DFT results

r2SCAN predicts that SrCa2O2(O2) [P4/nmm] has a magnetization M of 0.0 μB per atom.

r2SCAN predicts that Ag2Ga2SeS3 [C2] has a magnetization M of 0.0 μB per atom.

r2SCAN gives Sm<sub>4</sub>IrTl [F-43m, no. 216] (remark: 4f moments left out) a magnetization M of 0.0 μB per atom.

HSE06+D3 predicts that CuAu<sub>3</sub>Sb<sub>4</sub>P<sub>8</sub>F<sub>48</sub> [P1, no. 1] has a magnetization M of 0.0 μB per atom.